DFT results

TiN(111)/Hf0.5Zr0.5O2 (orthorhombic)/TiN(111) + 5.6 O/nm², N atom (bonded to 6 Ti at 2.14 to 2.19 Å; 3.5 Å into the electrode from the electrode's outer plane that the polarization points towards) in a stack | r²SCAN ΔSCF (remark: atoms' shifts narrowly missed their lab check; one small model of the interface; the oxide has a head-to-head domain wall) | nitrogen 1s photoelectron binding energy E_b below the Fermi level, calibrated to one experimental reference line 396.98 eV | XPS binding-energy shift of N 1s referenced to the average line in the electrode's interior 0.01 eV
(0001) face of beta-Si3N4 bearing 6.0 NH2 and 6.0 NH species per square nanometre, surface N atom (bonded to 2 H and Si, and to N of the adsorbate; level with the adsorbate-free surface's top heavy atom) beside intact adsorbed NH, coverage = 0.67/nm2 | PBEsol ΔSCF on r²SCAN+rVV10 geometries (remark: its lab check passed, but had no case like this; at best metastable, as a reacted form is lower) | N 1s XPS binding energy referred to the vacuum level of the surface before adsorption and calibrated to a single measured peak 405.22 eV | ΔBE(N 1s) vs. the substrate peak 4.67 eV